compound, space group, method, remark, net spin moment [μB per atom]
orthorhombic Li2C2, No. 71, DFT-HSE06, -, 0.0
cubic Pd2ZrCa, No. 225, DFT-r2SCAN, -, 0.0
monoclinic Zn2Zr4O, No. 12, DFT-r2SCAN, -, 0.0
orthorhombic Al6Re, No. 63, DFT-r2SCAN, -, 0.0
monoclinic InNaGe2O6, No. 15, DFT-HSE06, -, 0.0
lithiophilite (MnLiPO4), -, r²SCAN+U, -, 0.0
rhombohedral MnGe2Se4, No. 166, DFT-r2SCAN, -, 0.0
trigonal AlMn8NbHf2, No. 156, DFT-r2SCAN, -, 0.0
hexagonal InAgZr, No. 187, DFT-r2SCAN, -, 0.0
tetragonal MoScBa2O6, No. 139, r²SCAN+U, -, 0.0
orthorhombic AuK3Te, No. 63, DFT-r2SCAN, -, 0.0
rhombohedral Ga31O48B, No. 146, B3LYP, -, 0.0
rhombohedral SnCu2Br6, No. 148, r²SCAN+rVV10, -, 0.0
orthorhombic FeLi2Cl4, No. 74, r²SCAN+U+rVV10, -, 0.0
Cu3PS4, Pmn21, DFT-HSE06, -, 0.0
orthorhombic ZnTbCsSe3, No. 63, r²SCAN+rVV10, 4f moments left out, 0.0
monoclinic CdBaP, No. 12, DFT-r2SCAN, -, 0.0
tetragonal Gd2SbO2, No. 139, DFT-r2SCAN, -, 0.0
orthorhombic VCu2KS4, No. 40, DFT-r2SCAN, -, 0.0
hexagonal Tc3Th5, No. 193, DFT-PBEsol, -, 0.0
Pt5Ge, Cmmm, DFT-r2SCAN, -, 0.0
(AsSF3)(NSF3)15, Cm, HSE06+D3, -, 0.0
rhombohedral HfTe, No. 166, r²SCAN+rVV10, the magnetic order is undecided, 0.1
monoclinic Ga7ScCu8O16, No. 12, DFT-r2SCAN, -, 0.0
trigonal Te, P3121, r²SCAN+rVV10, -, 0.0
orthorhombic Sc4KS6, No. 63, r²SCAN+rVV10, -, 0.0
LiPdCd3, Cmcm, DFT-r2SCAN, -, 0.0
orthorhombic Zr6O2N, No. 58, DFT (LDA), -, 0.0
Ni6O7, R-3, DFT-r2SCAN, the magnetic order is undecided, 0.2
cubic AlSc3B, No. 221, DFT-r2SCAN, -, 0.0
Hf3Te4, P63/m, DFT-r2SCAN, -, 0.0
trigonal TaGeSi, No. 153, DFT-r2SCAN, -, 0.0